Computed values

Compound; Space group; System; Functional; Remark; Result
Ru3CoAl4; I4/mmm; -; mBEEF; -; density of states within about 0.2 eV of the Fermi level 0.571 states/eV per atom
Ba2Ag; -; (100)-oriented slab, thickness ~12 Å, Cd replacing the outermost Ag atoms; HSE06; -; density of states within about 0.2 eV of the Fermi level 0.976 states/eV per atom
ZrReSe4; C2/m; two-dimensional (2D) nanosheet, layer count 1; rVV10; doubtful: the cells may differ in a second way, such as a distortion that only some of them made, so their differences needn't come from the stated change; density of states within about 0.2 eV of the Fermi level 0.557 states/eV per atom
YHfP2; -; (11-20) film, about 8 Å thick (on the ordered crystal's own axes); HSE06; -; density of states within about 0.2 eV of the Fermi level 0.315 states/eV per atom
BaCo2Ge2; I4/mmm; -; LDA; -; density of states within about 0.2 eV of the Fermi level 0.391 states/eV per atom
Co2Ni3; R-3m; (10-11) surface, 8.4 Å thick film; r2SCAN; -; "density of states within about 0.2 eV of the Fermi level 1.000 states/eV per atom; spin polarisation near the Fermi level -72.34 %; largest spin moment on one atom 2.098 μB"
Ti5Co3Al2; P4/mmm; (110) surface, 8.1 Å thick film; r2SCAN; doubtful: two programs disagree under PBEsol; density of states within about 0.2 eV of the Fermi level 0.704 states/eV per atom
Hf4RuZn3; P4/mmm; -; SG4; -; density of states within about 0.2 eV of the Fermi level 0.385 states/eV per atom
Sc4HfNi5; P4/mmm; (110) surface, 8.8 Å thick film; PBEsol; -; density of states within about 0.2 eV of the Fermi level 0.733 states/eV per atom
Ti2InS; R3m; (11-20) surface, 8.4 Å thick film; HSE06; -; density of states within about 0.2 eV of the Fermi level 0.477 states/eV per atom
MgMnCu2S4; I-42m; -; PBEsol; -; "density of states within about 0.2 eV of the Fermi level 0.326 states/eV per atom; spin polarisation near the Fermi level 99.52 %; shear modulus (Hill average) 15.34 GPa; Young's modulus (Hill average) 43.25 GPa; elastic constant C11 91.84 GPa; elastic constant C12 77.68 GPa"
Sc2Pd2Sn; R-3m; (0001) surface, 9.8 Å thick film; r2SCAN+SOC; -; density of states within about 0.2 eV of the Fermi level 0.724 states/eV per atom